According to HSE06, TaW<sub>2</sub>MoP<sub>4</sub> in P-6m2 has a calculated band gap of 0.0 eV.